[r2SCAN+rVV10] short-circuited Pt(111)/wurtzite Al0.67Sc0.33N(0001)/Pt(111) capacitor, 8 cation planes thick, ordered alloy with zigzag chains of the rarer cation, fcc Pt strained to fit the film, single domain, with 1/3 O added for each outermost cation at its top interface, polarized away from the top interface, planes counted from the interface that the polarization points away from (remark: not checked against measurements; an interface reacted): average Bader charge of the cations in cation plane 7 = 2.23 e, average Bader charge of the cations in cation plane 8 = 2.18 e
[r2SCAN+rVV10] MFM capacitor at V = 0 (film: Pca21 Hf0.5Zr0.5O2 (001), both electrodes: TiN (111) with Ti termination), 8 cation planes thick, ordered alloy, rock-salt TiN strained to fit the film, single domain, polarization counted from cubic fluorite, with Si in place of all the outermost cations at its top interface, polarized away from the top interface, planes counted from the interface that the polarization points away from (remark: not checked against measurements; an interface reacted; the film became distorted at an interface): average Bader charge of the cations in cation plane 7 = 2.54 e, average Bader charge of the cations in cation plane 8 = 1.98 e
[r2SCAN+rVV10] MFM capacitor at V = 0 (film: Pca21 Hf0.5Zr0.5O2 (001), both electrodes: VN (111) with V termination), 8 cation planes thick, ordered alloy, rock-salt VN strained to fit the film, abrupt single-domain model, polarization counted from cubic fluorite, polarized from bottom to top, with one O moved from the film's outermost layer into the electrode at the bottom interface, one per 79 Å², neutral cell, planes counted from the interface that the polarization points away from (remark: not checked against measurements; an electrode reconstructed; the defect may be spread over several sites): average Bader charge of the cations in cation plane 7 = 2.66 e, average Bader charge of the cations in cation plane 8 = 2.16 e
[r2SCAN+rVV10] short-circuited CoSi2(001)/Hf0.5Zr0.5O2(001)/CoSi2(001) capacitor with a ferroelectric Pca2_1 film and Si-terminated electrodes, 8 cation planes thick, ordered alloy, fluorite-type CoSi2 strained to fit the film, abrupt single-domain model, polarization counted from cubic fluorite, with 1/2 N added for each outermost cation at its top interface, polarized away from the top interface, planes counted from the interface that the polarization points away from (remark: not checked against measurements; the electrode is strained by up to 5.1%): average Bader charge of the cations in cation plane 7 = 2.66 e, average Bader charge of the cations in cation plane 8 = 2.29 e
[r2SCAN+rVV10] MFM capacitor at V = 0 (film: Pca21 Hf0.5Zr0.5O2 (001), both electrodes: ZrN (111) with N termination), 8 cation monolayers, ordered alloy, rock-salt ZrN coherently strained to the film, ideal abrupt single-domain model, polarization with respect to cubic fluorite (Fm-3m), planes numbered starting at the interface P points away from (remark: not checked against measurements; the electrode is strained by up to 6.7%; an electrode reconstructed): average Bader charge of the cations in cation plane 7 = 2.64 e, average Bader charge of the cations in cation plane 8 = 2.54 e
[r2SCAN+rVV10] zero-bias MIM junction of FE Hf0.5Zr0.5O2(001) (Pca2_1) with W(110) on both sides, 8 cation planes thick, ordered alloy, bcc W strained to fit the film, abrupt single-domain model, polarization counted from cubic fluorite, with Ta in place of the metal of the electrode's first plane at its top interface, polarized away from the top interface, planes counted from the interface that the polarization points away from (remark: not checked against measurements): average Bader charge of the cations in cation plane 7 = 2.66 e, average Bader charge of the cations in cation plane 8 = 2.28 e